First-principles data

Compound & Symmetry & Method & Result \\
\hline
B12BrCs3H12 & R-3m & r²SCAN & ratio of bulk to shear moduli (K/G) 1.57; P-wave velocity V_P 3.16 km/s; shear-wave speed c_s 1.85 km/s; average speed of sound 2.06 km/s; Debye characteristic temperature 257 K; minimal lattice thermal conductivity (k_min) 0.68 W/mK \\
Ir2Ni & Immm & r²SCAN & elastic stiffness constant C11 580 GPa; elastic stiffness constant C12 235 GPa; elastic stiffness constant C13 176 GPa; elastic stiffness constant C22 476 GPa; elastic stiffness constant C23 248 GPa; elastic stiffness constant C33 605 GPa \\